Computed values

According to PET-OMAD-S (machine-learned potential), the (001) surface of Hf2Ti3N5 [Immm] (22.9 Å film) has a surface formation energy of 2.80 J/m².

According to RPBE, the CoCu₅ (001) surface [P2/m] (6.2-Å-thick slab) (remark: doubtful: it includes the strain energy of another functional's geometry) has a surface formation energy of 1.52 J/m².